DFT results

compound	symmetry	method	remark	magnetization M [Bohr magnetons per atom]
Zr₄N₃	C2/m	r2SCAN	-	0.0
SnSe₃	P2₁/m	optB86b-vdW	-	0.0
CuPt₂S₄	P2/m	HSEsol	-	0.0
defect chalcopyrite CdGa2Te4	I-4	HSE06	-	0.0
Sc₂NiSi	P2₁/m	r2SCAN+rVV10	-	0.0
calcium selenogallate (CaGa₂Se₄)	I-4	r2SCAN+rVV10	-	0.0
strontium scandate (SrSc₂O₄)	Cmcm	r2SCAN	-	0.0
Bi4TeS5	C2/m	r2SCAN+rVV10	-	0.0
Sc₃Mg₈	R-3m	r2SCAN+rVV10	the magnetic order is undecided	0.0
Rb₃Ag₃Bi₂	R-3m	r2SCAN+rVV10	-	0.0
Tm₃B₅O₁₂	Pmna	PBEsol	4f moments left out	0.0
MgNiSi₂O₆	C2/c	r2SCAN+U	-	0.0
Sr2Rh3Sn	R-3m	r2SCAN	-	0.0
Li3VS4	P-43m	r2SCAN	-	0.0
Pd₃Bi₂	Ibam	r2SCAN	-	0.0
RbYO₂	R-3m	r2SCAN	-	0.0
Ca2As	R-3m	rev-vdW-DF2	-	0.0
DyPt2Ge2	I4/mmm	r2SCAN+rVV10	4f moments left out	0.0
W₃Si₄	I4/mmm	revTPSS	-	0.0
Ti3In2	P4/m	r2SCAN	-	0.0
SrPd₂Al₅	Immm	r2SCAN	-	0.0
InAsSe3	Cmc21	HSE06+D3	-	0.0
Sr3In	P63/m	r2SCAN	-	0.0
rock-salt yttrium monoantimonide	Fm-3m	r2SCAN+rVV10	-	0.0